Simulation summary

crystal  space group  case  functional  result
(010)-oriented ordered Sn0.5Si0.5O2 surface  Cmmm, orthorhombic  6.4 Å thick film  PBE0@PBE  ionization potential (IP) 9.3 eV
AlIn5N6  P31m, trigonal  -  MACE-MPA-0+D3(BJ) (machine-learned potential)  average volume per atom 15 Å³ per atom
YScTa2O8  P1, triclinic  -  DFT-HSE06  calculated energy gap 4.8 eV
(001)-oriented layered perovskite Sr2VO4 surface  -  12.6 Å thick film  r2SCAN+rVV10  net spin moment 0.1 μ_B/atom